Simulation summary

Compound  System  Functional  Remark  d(Rh–Ge) to the closest Ge atom [Å]  Bond-stretching force constant k between Rh and its nearest Ge neighbor [eV/Å²]  2nd to 3rd shortest Rh–Ge interatomic distance [Å]  Bond-stretching force constant between rhodium and each of its 2nd to 3rd closest germanium atoms [eV/Å²]  d(Rh–Ge) for the 4th nearest Ge atom [Å]  Rh–Ge stretching force constant for the 4th nearest Ge atom [eV/Å²]
Ge (germanium)  point defect Rh_Ge, charge -1  DFT-r2SCAN  rough, as its electronic state depends on the k-points  2.34  10.0  2.35  8.9  2.37  9.3